## held-flat layered hexagonal ZnO with Se on the anion site at 8.33% occupancy, stress-free, Zn48O44Se4 cell
DFT-r2SCAN results
remark: not checked against measurements
unit-cell parameter a: 3.458 Å
cell parameter c: 4.708 Å

## polar orthorhombic (Pca21) HfO2 with Mg on 3.12% of the cation sites and Ta on 6.25% of the cation sites, stress-free, one quasi-random Hf29Ta2MgO64 cell
DFT-HSE06 results
remark: not checked against measurements
unit-cell parameter a: 5.239 Å
lattice constant b: 5.020 Å
cell parameter c: 5.052 Å

## layered hexagonal ZnS doped with 16.7 cat% Mg, held flat, stress-free, one quasi-random Zn40Mg8S48 cell
DFT-PBEsol results
remark: not checked against measurements
unit-cell parameter a: 4.001 Å
cell parameter c: 5.610 Å

## AlCo (Pm3̄m), under a constant hydrostatic tension of 2 GPa
DFT-r2SCAN results
a-axis lattice constant: 2.829 Å
expt.: AlCo (β, Pm-3m) at ambient pressure: a = 2.854 Å